Calculated properties

[r²SCAN] YScPt₄In₂ intermetallic in P6̄m2: mean net atomic charge of Y from Bader analysis = 1.83 e, mean net atomic charge of Sc from Bader analysis = 1.72 e, mean net atomic charge of Pt from Bader analysis = -1.22 e, mean net atomic charge of In from Bader analysis = 0.67 e
[r²SCAN] calcium ruthenium germanide (Ca₃Ru₄Ge₄) in I4̄3m: mean net atomic charge of Ca from Bader analysis = 1.41 e, mean net atomic charge of Ru from Bader analysis = -0.69 e, mean net atomic charge of Ge from Bader analysis = -0.37 e
[r²SCAN] Mg₂HfZn₆ intermetallic in Immm: mean net atomic charge of Mg from Bader analysis = 1.53 e, mean net atomic charge of Hf from Bader analysis = 1.18 e, mean net atomic charge of Zn from Bader analysis = -0.71 e
[r²SCAN] Ba₂MgAg intermetallic in Amm2: mean net atomic charge of Ba from Bader analysis = 0.97 e, mean net atomic charge of Mg from Bader analysis = -0.14 e, mean net atomic charge of Ag from Bader analysis = -1.80 e
[r²SCAN] Mg₁₆Al₁₂Sn intermetallic in Cm: mean net atomic charge of Mg from Bader analysis = 1.38 e, mean net atomic charge of Al from Bader analysis = -1.68 e, mean net atomic charge of Sn from Bader analysis = -1.89 e
[r2SCAN+rVV10] strontium tantalum selenide (SrTa₃Se₆) in P6₃/mcm: mean net atomic charge of Sr from Bader analysis = 1.53 e, mean net atomic charge of Ta from Bader analysis = 1.52 e, mean net atomic charge of Se from Bader analysis = -1.01 e
[r2SCAN+rVV10] C₆H₂₂B₁₀Ge₂ in P2/c: mean net atomic charge of Ge from Bader analysis = 1.17 e, mean net atomic charge of B from Bader analysis = 0.84 e, mean net atomic charge of C from Bader analysis = -0.87 e, mean net atomic charge of H from Bader analysis = -0.25 e
[r²SCAN] Ba3Sn8Bi in P3m1: mean net atomic charge of Ba from Bader analysis = 1.21 e, mean net atomic charge of Sn from Bader analysis = -0.39 e, mean net atomic charge of Bi from Bader analysis = -0.49 e
[r²SCAN] LaAl₁₁ intermetallic in I4₁/amd: mean net atomic charge of La from Bader analysis = 1.39 e, mean net atomic charge of Al from Bader analysis = -0.13 e
[r2SCAN+rVV10] KSbSeS in P1̄: mean net atomic charge of K from Bader analysis = 0.81 e, mean net atomic charge of Sb from Bader analysis = 1.08 e, mean net atomic charge of Se from Bader analysis = -0.89 e, mean net atomic charge of S from Bader analysis = -1.00 e
[r2SCAN+rVV10] C₁₄H₂₆N₄ in P1̄: mean net atomic charge of C from Bader analysis = 0.20 e, mean net atomic charge of H from Bader analysis = 0.01 e, mean net atomic charge of N from Bader analysis = -0.78 e
[r²SCAN] Sr3Al3Si2 in Cmcm: mean net atomic charge of Sr from Bader analysis = 1.32 e, mean net atomic charge of Si from Bader analysis = -2.40 e